Calculations on Ba2CrHO3 (space group Immm) with r²SCAN shifted to the HSE06 gap yield a calculated onset above band gap of 0.73 eV, an onset of direct absorption at 10 per μm of 3.27 eV, a direct absorption at 589 nm of 0.00 per μm and an efficiency of an ideal solar cell 0.5 μm thick by direct absorption of 2.4 %.

Calculations on ScTaRu2 (space group #225) with r2SCAN yield an electrons per atom (filled shells, Sc 3d) of 1.8, a band centre from the Fermi level (filled shells, Sc 3d) of -2.91 eV, an electrons per atom (filled shells, Ta 5d) of 3.7, a band centre from the Fermi level (filled shells, Ta 5d) of -3.26 eV, an electrons per atom (filled shells, Ru 4d) of 7.4 and a band centre from the Fermi level (filled shells, Ru 4d) of -3.03 eV.

Calculations on Sc3Zr3RuBi2 (space group #189) with r2SCAN yield a plasma frequency of 1.96 eV, a rms Fermi velocity of 1.94 ×10⁵ m/s, a resistivity times mean free path of 26.8 ×10⁻¹⁶ Ω m², a lowest plasma frequency of 1.88 eV, a highest plasma frequency of 2.10 eV and a resistivity times mean free path along best axis of 24.3 ×10⁻¹⁶ Ω m².

With r²SCAN with spin–orbit coupling, we obtain for Ba2CaWO6 (barium calcium tungstate) (space group #148) a valence spin splitting of 0.00 meV, a valence spin splitting coefficient α of 0.00 eV Å, a conduction spin splitting of 0.00 meV and a conduction spin splitting coefficient α of 0.00 eV Å.

Calculations on AmGe(PO4)2 (space group #12) with r2SCAN yield a site moments (Am) of 6.45 μB.

With r²SCAN+rVV10, we obtain for Rb3TlI4 (space group #139) a mean Bader basin volume (Rb) of 30.2 Å³, a mean Bader basin volume (Tl) of 36.2 Å³ and a mean Bader basin volume (I) of 60.9 Å³.

With r2SCAN, we obtain for double perovskite tricalcium tungstate a shear modulus of 69.5 GPa, a Young's modulus of 177 GPa, a Poisson ratio of 0.28, a density of 5.18 g/cm³, a hydrostatic bulk modulus of 131 GPa and a universal anisotropy index of 0.22.

Calculations on Fe6O7F5 (space group #5) with r²SCAN+U yield a shear modulus of 63.5 GPa, a Young's modulus of 164 GPa, a Poisson ratio of 0.29, a density of 4.58 g/cm³, a hydrostatic bulk modulus of 116 GPa and a universal anisotropy index of 1.9.

Calculations on PdAg4Au2 (space group Cmmm) with r2SCAN yield a nearest neighbours (Au–Au) of 2.77 Å, a nearest neighbours (Ag–Ag) of 2.83 Å, a nearest neighbours (Pd–Ag) of 2.84 Å and a nearest neighbours (Ag–Au) of 2.85 Å.

With r2SCAN, we obtain for Ac2PH2Cl (space group #164) a hole mass (in the ab plane) of 0.40 m_e and a hole mass (along c) of 13 m_e.

Calculations on BaCu2Ga (space group #194) with r2SCAN yield a bulk modulus of 56 GPa.

With r²SCAN+U, we obtain for NiCr2V3(PO4)6 (space group #1) an elastic constant (C44) of 57.0 GPa, an elastic constant (C55) of 59.2 GPa, an elastic constant (C66) of 64.3 GPa, an elastic constant (C14) of 1.6 GPa, an elastic constant (C15) of -5.0 GPa and an elastic constant (C16) of -9.1 GPa.

With r²SCAN+rVV10, we obtain for Ba4InBi4 (space group #137) a mean Bader basin volume (Ba) of 31.9 Å³, a mean Bader basin volume (In) of 24.9 Å³ and a mean Bader basin volume (Bi) of 57.8 Å³.

With r2SCAN, we obtain for Hf2FePd9 (space group #123) an elastic constant (C11) of 273 GPa, an elastic constant (C12) of 148 GPa, an elastic constant (C13) of 149 GPa, an elastic constant (C33) of 270 GPa, an elastic constant (C44) of 110 GPa and an elastic constant (C66) of 107 GPa.

With r2SCAN, we obtain for Ca2GaAlO5 (space group #36) a nearest neighbours (Al–O) of 1.76 Å, a nearest neighbours (Ga–O) of 1.96 Å and a nearest neighbours (Ca–O) of 2.26 Å.

Calculations on Rb4RhSbBr12 (space group #123) with r²SCAN+rVV10 yield a states at the Fermi level per eV per atom of its element (Rh 4d) of 1.25, a states at the Fermi level per eV per atom of its element (Sb 5s) of 0.35, a states at the Fermi level per eV per atom of its element (Sb 5p) of 0.003 and a states at the Fermi level per eV per atom of its element (Br 4p) of 0.16.

Calculations on K2NpGeS4 (space group P2/m) with r²SCAN+rVV10 yield a formation energy of -1.4 eV/atom.

With r2SCAN, we obtain for Ti4Cu3Ga2 (space group C2/m) a mean Bader basin volume (Ti) of 11.6 Å³, a mean Bader basin volume (Cu) of 16.0 Å³ and a mean Bader basin volume (Ga) of 18.3 Å³.

Calculations on Ba2Zn2In (space group #71) with r2SCAN yield an absorption of a small sphere in water (400 to 700 nm) of 22 μm²/μm³ and an absorption of a small sphere in water (700 to 1350 nm) of 5.3 μm²/μm³.

With r2SCAN, we obtain for NbPd4Au2 (space group P1) a resistivity times mean free path along worst axis of 34.9 ×10⁻¹⁶ Ω m².

Calculations on NiRh5Se8 (space group F-43m) with r2SCAN yield a states at the Fermi level per eV per atom of its element (Ni 3d) of 0.87, a states at the Fermi level per eV per atom of its element (Rh 4d) of 0.78 and a states at the Fermi level per eV per atom of its element (Se 4p) of 0.40.

With r2SCAN, we obtain for Mg4TiNb3N8 (space group #166) a reflectance (450 nm) of 34 %, a reflectance (550 nm) of 25 %, a reflectance (633 nm) of 15 % and a reflectance (650 nm) of 13 %.

With r²SCAN+rVV10, we obtain for SrCd(OH)2Cl2 (space group #156) a volume of 16 Å³/atom.

With r2SCAN, we obtain for Zr2MoGe2 (space group #127) (remark: metallic, and in good metals electrons carry most of the heat) a bulk over shear modulus of 1.79, a longitudinal sound speed of 5.99 km/s, a transverse sound speed of 3.39 km/s, a mean sound speed of 3.77 km/s, a Debye temperature of 429 K and a minimum lattice thermal conductivity of 1.0 W/(m K).

Calculations on Ba2UBe2P4 (space group #12) with r2SCAN yield a formation energy of -1.0 eV/atom.

With r2SCAN, we obtain for Mn6ZnP4 (space group P-6m2) a formation energy of -0.4 eV/atom.

Calculations on CeHg3Se2F6 (space group #12) with r²SCAN+rVV10 shifted to the HSE06 gap yield a calculated onset above band gap of 0.29 eV, an onset of direct absorption at 10 per μm of 3.51 eV, a direct absorption at 589 nm of 0.00 per μm and an efficiency of an ideal solar cell 0.5 μm thick by direct absorption of 7.2 %.

With r²SCAN+U, we obtain for NaBa4U3O12 (space group #229) an electrons per atom (filled shells, Ba 5p) of 5.9, a band centre from the valence band top (filled shells, Ba 5p) of -12.97 eV, an electrons per atom (filled shells, U 6d) of 1.7, a band centre from the valence band top (filled shells, U 6d) of -4.31 eV, an electrons per atom (filled shells, U 5f) of 2.7 and a band centre from the valence band top (filled shells, U 5f) of -1.71 eV.

With HSE06, we obtain for NiPd2Sb2 (space group #72) a calculated band gap of 0.0 eV.

Calculations on Tl3CeBr6 (space group #14) with r²SCAN+U yield a volume of 38 Å³/atom.

Calculations on BaSr2TiO5 (space group #71) with r2SCAN yield an electrons per atom (filled shells, Ba 5p) of 5.9, a band centre from the valence band top (filled shells, Ba 5p) of -10.99 eV, an electrons per atom (filled shells, Ti 3d) of 2.0, a band centre from the valence band top (filled shells, Ti 3d) of -2.66 eV, an electrons per atom (filled shells, O 2p) of 5.2 and a band centre from the valence band top (filled shells, O 2p) of -1.55 eV.

Calculations on Ti2Pt3Cu4 (space group #12) with r2SCAN yield a permittivity at 633 nm (ε1) of 11 and a permittivity at 633 nm (ε2) of 32.